Q: What does AM05 give for Ag2TiF6 in P-31m (remark: doubtful: the cell is unstable against strain in DFT)?
A: The bulk modulus is 62 GPa.